CrAs2 (Pnnm) / GGA-PBEsol (remark: not the ground state) / G_VRH: 60.71 GPa / isotropic Young's modulus in the Voigt–Reuss–Hill (VRH) scheme: 155.5 GPa / maximum atom-resolved spin moment: 1.895 μ_B / VRH Poisson's ratio: 0.281 / longitudinal acoustic velocity (polycrystalline average): 5.455 km s⁻¹ / vt (polycrystal): 3.013 km s⁻¹
ordered In0.2Sc0.2Ga0.2Al0.4N (No. 8) / GGA-PBEsol / G_VRH: 72.85 GPa / isotropic Young's modulus in the Voigt–Reuss–Hill (VRH) scheme: 191.3 GPa / Γ-point frequency of the computational cell's topmost phonon branch: 726.5 cm⁻¹ / excess enthalpy over a mechanical mixture of Imm2 InGa2Al2N5 and Imm2 InSc2Al2N5: 13.34 meV atom⁻¹ / VRH Poisson's ratio: 0.313 / longitudinal acoustic velocity (polycrystalline average): 7.477 km s⁻¹
AgNi2Zn (No. 123) / MACE-MPA-0 (machine-learned potential) (remark: doubtful: it relaxed to a cell whose proportions differ from the given one's by over 8%) / G_VRH: 47.78 GPa / isotropic Young's modulus in the Voigt–Reuss–Hill (VRH) scheme: 127.6 GPa / elastic stiffness coefficient c11: 193.8 GPa / elastic stiffness coefficient c12: 72.58 GPa / elastic stiffness coefficient c13: 120.4 GPa / elastic stiffness coefficient c33: 148.8 GPa
Au5Al3 (P4/mmm) / PET-OMat-S (machine-learned potential) / G_VRH: 15.03 GPa / isotropic Young's modulus in the Voigt–Reuss–Hill (VRH) scheme: 43.37 GPa / elastic stiffness coefficient c11: 137.3 GPa / elastic stiffness coefficient c12: 128.3 GPa / elastic stiffness coefficient c13: 119.2 GPa / elastic stiffness coefficient c33: 135.0 GPa
BrLiO2Sr2 (No. 166) / SevenNet-l3i5 (machine-learned potential) / G_VRH: 18.95 GPa / isotropic Young's modulus in the Voigt–Reuss–Hill (VRH) scheme: 50.13 GPa / elastic stiffness coefficient c11: 80.74 GPa / elastic stiffness coefficient c12: 35.28 GPa / elastic stiffness coefficient c13: 25.47 GPa / elastic stiffness coefficient c33: 90.78 GPa
H6RbRuY (No. 216) / MACE-MPA-0 (machine-learned potential) (remark: doubtful: the cell is unstable against strain in DFT) / G_VRH: 8.59 GPa / isotropic Young's modulus in the Voigt–Reuss–Hill (VRH) scheme: 24.58 GPa / elastic stiffness coefficient c11: 106.1 GPa / elastic stiffness coefficient c12: 35.23 GPa / elastic stiffness coefficient c44: 1.36 GPa / VRH Poisson's ratio: 0.430
La4N3 (I4/mmm) / SevenNet-0 (machine-learned potential) / G_VRH: 29.71 GPa / isotropic Young's modulus in the Voigt–Reuss–Hill (VRH) scheme: 80.18 GPa / elastic stiffness coefficient c11: 125.8 GPa / elastic stiffness coefficient c12: 77.04 GPa / elastic stiffness coefficient c13: 68.81 GPa / elastic stiffness coefficient c33: 119.2 GPa
SrGaPO (P3m1) / MACE-MPA-0 (machine-learned potential) / G_VRH: 30.62 GPa / isotropic Young's modulus in the Voigt–Reuss–Hill (VRH) scheme: 77.76 GPa / elastic stiffness coefficient c11: 104.8 GPa / elastic stiffness coefficient c12: 34.96 GPa / elastic stiffness coefficient c13: 37.60 GPa / elastic stiffness coefficient c33: 80.27 GPa
α-MgO4S / PET-OMAD-S (machine-learned potential) / G_VRH: 51.88 GPa / isotropic Young's modulus in the Voigt–Reuss–Hill (VRH) scheme: 124.7 GPa / VRH Poisson's ratio: 0.202 / longitudinal acoustic velocity (polycrystalline average): 6.812 km s⁻¹ / vt (polycrystal): 4.162 km s⁻¹ / θD from the mean sound velocity: 613.0 K
Ba2BrClO2Zn (No. 107) / SevenNet-l3i5+D3(BJ) (machine-learned potential) / G_VRH: 24.87 GPa / isotropic Young's modulus in the Voigt–Reuss–Hill (VRH) scheme: 63.86 GPa / elastic stiffness coefficient c11: 96.38 GPa / elastic stiffness coefficient c12: 67.21 GPa / elastic stiffness coefficient c13: 26.81 GPa / elastic stiffness coefficient c33: 52.45 GPa
V3TiC4 (Cmmm) / MACE-MPA-0 (machine-learned potential) / G_VRH: 193.2 GPa / isotropic Young's modulus in the Voigt–Reuss–Hill (VRH) scheme: 484.0 GPa / VRH Poisson's ratio: 0.252 / longitudinal acoustic velocity (polycrystalline average): 10.21 km s⁻¹ / vt (polycrystal): 5.875 km s⁻¹ / θD from the mean sound velocity: 926.2 K
Cu2GePd3 (No. 65) / MACE-MPA-0 (machine-learned potential) / G_VRH: 46.49 GPa / isotropic Young's modulus in the Voigt–Reuss–Hill (VRH) scheme: 126.3 GPa / VRH Poisson's ratio: 0.358 / longitudinal acoustic velocity (polycrystalline average): 4.544 km s⁻¹ / vt (polycrystal): 2.136 km s⁻¹ / θD from the mean sound velocity: 296.3 K
Al5NP4 (No. 82) / GFN1-xTB (tight binding) / G_VRH: 37.65 GPa / isotropic Young's modulus in the Voigt–Reuss–Hill (VRH) scheme: 96.36 GPa / elastic stiffness coefficient c11: 115.8 GPa / elastic stiffness coefficient c12: 47.16 GPa / elastic stiffness coefficient c13: 56.27 GPa / elastic stiffness coefficient c33: 105.3 GPa
AlPS2Se2 (No. 1) / GGA-PBEsol / G_VRH: 14.73 GPa / isotropic Young's modulus in the Voigt–Reuss–Hill (VRH) scheme: 36.33 GPa / VRH Poisson's ratio: 0.233 / longitudinal acoustic velocity (polycrystalline average): 3.603 km s⁻¹ / vt (polycrystal): 2.125 km s⁻¹
ordered Cs0.5Rb0.5AuTeSe2 (No. 5) / PET-OMat-S (machine-learned potential) / G_VRH: 5.30 GPa / isotropic Young's modulus in the Voigt–Reuss–Hill (VRH) scheme: 13.55 GPa / Γ-point frequency of the computational cell's topmost phonon branch: 222.7 cm⁻¹ / excess enthalpy over a mechanical mixture of C2/c CsAuTeSe2 and C2/c RbAuTeSe2: 2.023 meV atom⁻¹ / VRH Poisson's ratio: 0.277 / longitudinal acoustic velocity (polycrystalline average): 1.756 km s⁻¹
ordered Zr2Se0.5S0.5 (No. 187) / PET-MAD-S 1.6 (machine-learned potential) / G_VRH: 44.71 GPa / isotropic Young's modulus in the Voigt–Reuss–Hill (VRH) scheme: 117.4 GPa / elastic stiffness coefficient c11: 136.5 GPa / elastic stiffness coefficient c12: 68.50 GPa / elastic stiffness coefficient c13: 89.14 GPa / elastic stiffness coefficient c33: 205.8 GPa
BCTi2 (No. 38) / PET-MAD-S 1.6 (machine-learned potential) / G_VRH: 188.9 GPa / isotropic Young's modulus in the Voigt–Reuss–Hill (VRH) scheme: 436.4 GPa / VRH Poisson's ratio: 0.155 / longitudinal acoustic velocity (polycrystalline average): 9.600 km s⁻¹ / vt (polycrystal): 6.136 km s⁻¹ / θD from the mean sound velocity: 937.8 K
Ag2GeMgS4 (No. 111) / r2SCAN meta-GGA / G_VRH: 17.45 GPa / isotropic Young's modulus in the Voigt–Reuss–Hill (VRH) scheme: 47.80 GPa / elastic stiffness coefficient c11: 74.28 GPa / elastic stiffness coefficient c12: 55.54 GPa / elastic stiffness coefficient c13: 52.57 GPa
Zn3HgW2O8 (P1) / MACE-MPA-0+D3(BJ) (machine-learned potential) / G_VRH: 32.36 GPa / isotropic Young's modulus in the Voigt–Reuss–Hill (VRH) scheme: 83.52 GPa / Γ-point frequency of the computational cell's topmost phonon branch: 823.0 cm⁻¹ / VRH Poisson's ratio: 0.290 / longitudinal acoustic velocity (polycrystalline average): 3.882 km s⁻¹ / vt (polycrystal): 2.110 km s⁻¹
NbRuC (P3m1) / PET-MAD-S 1.6 (machine-learned potential) / G_VRH: 56.21 GPa / isotropic Young's modulus in the Voigt–Reuss–Hill (VRH) scheme: 156.2 GPa / elastic stiffness coefficient c11: 303.9 GPa / elastic stiffness coefficient c12: 221.2 GPa / elastic stiffness coefficient c13: 175.2 GPa / elastic stiffness coefficient c33: 361.8 GPa
ordered Mg2Si0.5Ge0.5O4 (No. 216) / MACE-MPA-0 (machine-learned potential) / G_VRH: 101.0 GPa / isotropic Young's modulus in the Voigt–Reuss–Hill (VRH) scheme: 249.7 GPa / elastic stiffness coefficient c11: 271.9 GPa / elastic stiffness coefficient c12: 100.8 GPa / elastic stiffness coefficient c44: 112.8 GPa / VRH Poisson's ratio: 0.236
CaSb2V (No. 160) / MACE-MPA-0 (machine-learned potential) (remark: doubtful: it relaxed to a cell whose proportions differ from the given one's by over 8%) / G_VRH: 16.28 GPa / isotropic Young's modulus in the Voigt–Reuss–Hill (VRH) scheme: 43.81 GPa / elastic stiffness coefficient c11: 60.89 GPa / elastic stiffness coefficient c12: 34.59 GPa / elastic stiffness coefficient c13: 42.48 GPa / elastic stiffness coefficient c33: 66.19 GPa
BaLaTe2 (No. 166) / SevenNet-0 (machine-learned potential) / G_VRH: 13.30 GPa / isotropic Young's modulus in the Voigt–Reuss–Hill (VRH) scheme: 35.69 GPa / elastic stiffness coefficient c11: 55.70 GPa / elastic stiffness coefficient c12: 26.37 GPa / elastic stiffness coefficient c13: 32.12 GPa / elastic stiffness coefficient c33: 44.99 GPa
AgAlCCl4O (No. 2) / rVV10 / G_VRH: 5.11 GPa / isotropic Young's modulus in the Voigt–Reuss–Hill (VRH) scheme: 13.41 GPa / Γ-point frequency of the computational cell's topmost phonon branch: 2108 cm⁻¹ / VRH Poisson's ratio: 0.312